[DFT-PBEsol] Nb-Fe-Ni-Ga compound NbFeNiGa [I-4m2, tetragonal]: mean atomic volume = 12.7 Å^3/atom